At the WC level, the (100) surface of MoCr3Rh4 in I4/mmm (9.3 Å film) (remark: not the ground state; doubtful) shows a DOS near EF (about ±0.2 eV) of 1.177 states/eV per atom, a spin polarisation in the vicinity of the Fermi level of 10.06 % and a max. atomic spin moment ms of 2.835 μB.
According to optPBE-vdW, a (100)-oriented surface of ordered InP0.2As0.8 in I4/mmm (7.9 Å slab) (remark: doubtful) has a DOS near EF (about ±0.2 eV) of 0.507 states/eV per atom.
According to r²SCAN, the (100) surface of Cr8N in P42/mnm (16.5 Å film) has a DOS near EF (about ±0.2 eV) of 0.862 states/eV per atom.
At the HISS level, a (001)-cut slab of Cu2Al (slab thickness of about 11 Å) shows a DOS near EF (about ±0.2 eV) of 0.206 states/eV per atom.
According to PBEsol, YNi2B2C in I4/mmm has a DOS near EF (about ±0.2 eV) of 0.476 states/eV per atom.
At the MS-PBEl level, a sheet of VTaCSe2 in P3m1 (2 layers) shows a DOS near EF (about ±0.2 eV) of 0.214 states/eV per atom.
According to r²SCAN, a (11-20)-oriented surface of hexagonal TaB2 (4.6 Å slab) has a DOS near EF (about ±0.2 eV) of 0.331 states/eV per atom.
According to LDA, a (10-10)-oriented surface of B8 AlP (12.4 Å slab) has a DOS near EF (about ±0.2 eV) of 0.245 states/eV per atom.
At the r²SCAN level, the (110) surface of TiVMoCo in F-43m (6.3 Å film) shows a DOS near EF (about ±0.2 eV) of 1.018 states/eV per atom.
At the MS-B86bl level, a (100)-oriented surface of Rh2PtIn in I4/mmm (8.0 Å slab) shows a DOS near EF (about ±0.2 eV) of 1.197 states/eV per atom.
At the PBEsol level, the (010) surface of HfCoSi in Pnma (3.8 Å film) shows a DOS near EF (about ±0.2 eV) of 1.014 states/eV per atom.
According to HSE06, a (110)-oriented surface of NbRhAl2 in P4/mmm (4.1 Å slab) has a DOS near EF (about ±0.2 eV) of 0.337 states/eV per atom.
According to LDA, the (001) surface of HfTiGe in I4/mmm (7.4 Å film) has a DOS near EF (about ±0.2 eV) of 1.150 states/eV per atom.
At the r²SCAN+rVV10 level, the (110) surface of MgY2Sc in P4/mmm (12.4 Å film) shows a DOS near EF (about ±0.2 eV) of 1.560 states/eV per atom.
At the r²SCAN level, a (110)-oriented surface of PtAu3 in Pmmm (9.3 Å slab) shows a DOS near EF (about ±0.2 eV) of 0.397 states/eV per atom.
According to PBEsol, a (010)-cut slab of Au2Zn2Al (~14 Å thick, indexed on the ordered crystal's axes, outermost Au replaced by Cu) (remark: doubtful: the cells may differ in a second way, such as a distortion that only some of them made, so their differences needn't come from the stated change) has a DOS near EF (about ±0.2 eV) of 0.314 states/eV per atom.
At the TM level, a (110)-oriented surface of MgSc5Ir4 in P4/mmm (6.6 Å slab) shows a DOS near EF (about ±0.2 eV) of 0.731 states/eV per atom.
At the r²SCAN level, a (100)-oriented surface of Ti4NbGa3 in I4/mmm (8.7 Å slab) shows a DOS near EF (about ±0.2 eV) of 0.920 states/eV per atom.
At the HISS level, the (110) surface of Hf2PdAu3 in P4mm (4.9 Å film) shows a DOS near EF (about ±0.2 eV) of 0.538 states/eV per atom.
According to MS2, a (001)-oriented surface of Te in Pm-3m (9.5 Å slab) (remark: doubtful) has a DOS near EF (about ±0.2 eV) of 0.689 states/eV per atom.
At the r²SCAN level, the (100) surface of Ni5In in Cmmm (5.5 Å film) shows a DOS near EF (about ±0.2 eV) of 0.961 states/eV per atom, a spin polarisation in the vicinity of the Fermi level of -65.69 % and a max. atomic spin moment ms of 0.835 μB.
According to HISS+SOC, the (010) surface of VWMo2Si8 in Cmm2 (11.7 Å film) has a DOS near EF (about ±0.2 eV) of 0.295 states/eV per atom.
At the HSE06 level, a (10-11) film of Co5Te6 (about 11 Å thick) shows a DOS near EF (about ±0.2 eV) of 0.377 states/eV per atom.
At the r²SCAN level, a (110) film of MoP (about 8 Å thick) shows a DOS near EF (about ±0.2 eV) of 0.743 states/eV per atom.
According to PBEsol, a (110)-oriented surface of CoPt3Cu2 in Pmm2 (6.5 Å slab) has a DOS near EF (about ±0.2 eV) of 1.199 states/eV per atom, a spin polarisation in the vicinity of the Fermi level of -42.94 % and a max. atomic spin moment ms of 1.982 μB.
According to PBEsol, a (10-10)-oriented surface of Mg3Ru2PtSn3 in P-62m (19.4 Å slab) (remark: doubtful) has a DOS near EF (about ±0.2 eV) of 0.505 states/eV per atom.
According to PBEsol, the (110) surface of CoNi2Cu in P4/mmm (3.5 Å film) has a DOS near EF (about ±0.2 eV) of 1.218 states/eV per atom, a spin polarisation in the vicinity of the Fermi level of -70.78 % and a max. atomic spin moment ms of 1.898 μB.
According to HSE06, Al in R-3m has a DOS near EF (about ±0.2 eV) of 0.363 states/eV per atom and a ⟨vF⟩ of 13.87 10⁵ m/s.
At the PBEsol level, a (10-10)-oriented surface of TiPdSi in P-62m (9.2 Å slab) shows a DOS near EF (about ±0.2 eV) of 0.942 states/eV per atom.
At the PBEsol level, the (100) surface of Mn3Co4Ga in I4/mmm (7.9 Å film) shows a DOS near EF (about ±0.2 eV) of 1.019 states/eV per atom, a spin polarisation in the vicinity of the Fermi level of 28.04 % and a max. atomic spin moment ms of 3.252 μB.
At the HSE06 level, a (100)-oriented surface of Hf4Se in I-42d (16.5 Å slab) shows a DOS near EF (about ±0.2 eV) of 0.398 states/eV per atom.
At the r²SCAN+SOC level, a (11-20)-oriented surface of Ti4AuZnC2 in P-6m2 (7.6 Å slab) shows a DOS near EF (about ±0.2 eV) of 0.617 states/eV per atom.